Computed values

* ordered CoZnSn₀.₅Si₀.₂₅Ge₀.₂₅ [No. 44]: PBEsol+DMFT largest lasting moment of a d shell in the paramagnet 0.133 μB, largest instantaneous moment of a d shell 1.327 μB, mass enhancement of the quasiparticles 1.283
* NiZrGeAs [No. 129], Co at the Ni position (Co_Ni), 1 in 8: PBEsol+DMFT largest lasting moment of a d shell in the paramagnet 0.930 μB, largest instantaneous moment of a d shell 1.565 μB
* CrRu₂Sn [No. 166], Ga at the Sn position (Ga_Sn), 1 in 8: PBEsol+DMFT largest lasting moment of a d shell in the paramagnet 2.715 μB, largest instantaneous moment of a d shell 3.102 μB
* MnPt₃O₈ [No. 166], freestanding sheet, 2 layers: PBEsol+DMFT (remark: not the ground state) largest lasting moment of a d shell in the paramagnet 3.011 μB, largest instantaneous moment of a d shell 3.193 μB